AgBi3S6 in P-1, +1.6% axial strain in the [010] direction | GGA-PBEsol (remark: without LO-TO splitting) | ω_max(Γ) 323 cm⁻¹
TiMo7 in P4/mmm, (001) biaxial strain, ε = -2% | EAM (force field) (remark: without LO-TO splitting) | ω_max(Γ) 311 cm⁻¹
Cs2K2Mg4Bi3Sb in I4mm | PET-OMat-S (machine-learned potential) (remark: without LO-TO splitting) | ω_max(Γ) 242 cm⁻¹
inverse Heusler Mn2RuSn in F-43m, -1% biaxial strain in the (111) plane | GGA-PBEsol (remark: doubtful; without LO-TO splitting) | ω_max(Γ) 255 cm⁻¹
MoCuAl4 in I4/mmm | PET-MAD-S 1.6 (machine-learned potential) (remark: without LO-TO splitting) | ω_max(Γ) 380 cm⁻¹
ordered HfS1.25Te0.75 in P3m1, constrained to the Ti4S5Te3 lattice | r²SCAN+rVV10 (remark: without LO-TO splitting) | ω_max(Γ) 359 cm⁻¹
ordered Sn1.5Si0.5C3 in R3m | PET-OMat-S (machine-learned potential) (remark: without LO-TO splitting) | ω_max(Γ) 1072 cm⁻¹
PbSi4C5 in Imm2 | r²SCAN (remark: without LO-TO splitting) | ω_max(Γ) 877 cm⁻¹
ZrSi2-type HfSi2 | PET-OMat-S (machine-learned potential) (remark: without LO-TO splitting) | ω_max(Γ) 421 cm⁻¹
Hg4ZnSe2Te3 in Imm2, applied [001]–[010] shear of +4.5% | Stillinger-Weber (force field) (remark: without LO-TO splitting) | ω_max(Γ) 288 cm⁻¹
SrAuGe in P-6m2 | r²SCAN (remark: doubtful: differences from other cells or methods may come from unequal k-meshes, smearings or other settings; without LO-TO splitting) | ω_max(Γ) 171 cm⁻¹
Ba3Al2WO9 in P-3m1 | GGA-PBEsol (remark: without LO-TO splitting) | ω_max(Γ) 770 cm⁻¹
Ni3InSn2 in P6/mmm | SG4 (remark: without LO-TO splitting) | ω_max(Γ) 258 cm⁻¹
Mg3Y6Cu2Ni in Cmmm, (010) biaxial strain, ε = +1% | GGA-PBEsol (remark: without LO-TO splitting) | ω_max(Γ) 217 cm⁻¹
NiCuTe in F-43m | vdW-DF3-opt1 (remark: without LO-TO splitting) | ω_max(Γ) 221 cm⁻¹
Cr8Al3C in P422 | r²SCAN (remark: without LO-TO splitting) | ω_max(Γ) 658 cm⁻¹